First-principles data

We ran r²SCAN+rVV10 on Ag$_2$Br$_6$Te (space group R-3, No. 148) and found that its volume is 29.0 Å³/atom.
We ran r²SCAN on B$_4$BeNi$_4$ (space group C2/m, No. 12) and found that its formation energy is -0.22 eV/atom.